Simulation summary

* K2CdSnS4 (001) surface (I-42m), film thickness 10.1 Å: DFT (r2SCAN) ionization potential 5.97 eV
* PbI2 (P3m1), sheet, 2 layers: HSE12 ionization potential 6.99 eV
* Zr2N2O (I4/mmm), (100) surface, 10.0 Å film: DFT (LDA) ionization potential 4.68 eV
* BaCu2HfSe4 (I222), (100) surface, 12.6 Å film: DFT (r2SCAN) ionization potential 5.38 eV